{"formula": "BRu2Ta", "sg": "Fm-3m", "xc": "DFT-r2SCAN", "modulus of elasticity in shear [GPa]": 90, "E [GPa]": 244}
{"formula": "Heusler GeMnNi2", "sg": "Fm-3m", "xc": "DFT-r2SCAN", "modulus of elasticity in shear [GPa]": 35, "E [GPa]": 99}
{"formula": "ordered NiSn0.5Ge0.5", "sg": "Pmn2_1", "xc": "DFT-r2SCAN", "modulus of elasticity in shear [GPa]": 52, "E [GPa]": 139}
{"formula": "zircon-type CrO4Y", "xc": "r2SCAN+U", "modulus of elasticity in shear [GPa]": 50, "E [GPa]": 134}